Simulation summary

| Formula | Symmetry | Method | Remark | Calculated E$_{gap}$ [eV] |
|---|---|---|---|---|
| Li$_2$PuSbSe$_4$ | P2/m | DFT-r2SCAN | - | 0.75 |
| CH$_3$NdO$_7$S | P4$_1$ | DFT-HSE06 | 4f levels left out | 6.44 |
| Sr$_3$Ca$_4$ | Immm | DFT-r2SCAN | - | 0.00 |
| KBeCrTe3 | Cmcm | DFT-HSE06 | - | 0.00 |
| Li2ScAlS4 | No. 74 | DFT-HSE06 | - | 2.75 |
| BaSrBe2Cl8 | R-3 | DFT-HSE06 | - | 6.95 |
| NpPuO$_4$ | R$\bar{3}$m | r2SCAN+U | - | 1.24 |
| Rb$_2$CeCoO$_4$ | I$\bar{4}$ | r2SCAN+U | - | 1.60 |
| Sr$_3$InO | P6$_3$/mmc | r2SCAN+rVV10 | - | 0.00 |
| CaCu$_2$O$_4$ | Pmna | GW (G0W0@r2SCAN) | - | 2.35 |
| UBrClF | R3m | DFT-HSE06 | - | 2.73 |
| Rb$_2$ThPaTe$_4$ | P2/m | DFT-HSE06 | - | 0.00 |
| Rb$_2$Cu$_2$GeCl$_6$ | C2/m | DFT-HSE06 | - | 2.86 |
| Sc2CuAl3 | R-3m | DFT-r2SCAN | - | 0.00 |
| Li2MnRhO6 | C2 | DFT-HSE06 | - | 1.35 |
| NaLiHgSe2 | No. 12 | DFT-HSE06 | - | 1.47 |
| palladium(II) sulfite (PdSO$_3$) | P2$_1$/m | DFT-HSE06 | - | 3.29 |
| C$_2$H$_8$NNaO$_6$P$_2$ | P$\bar{1}$ | DFT-HSE06 | - | 7.23 |
| Sr$_2$Pd$_4$InSn | P$\bar{3}$m1 | DFT-r2SCAN | - | 0.00 |
| Hf$_3$SnC$_2$ | P6$_3$/mmc | DFT-HSE06 | - | 0.00 |
| CsReO$_2$F$_4$ | P$\bar{4}$2$_1$m | r2SCAN+rVV10 | - | 3.83 |
| CsCrF$_6$ | R$\bar{3}$m | DFT-HSE06 | - | 2.86 |
| PdSnS | P2$_1$3 | DFT-HSE06 | - | 0.34 |
| HoAgSe$_2$ | I4$_1$md | DFT-HSE06 | 4f levels left out | 1.43 |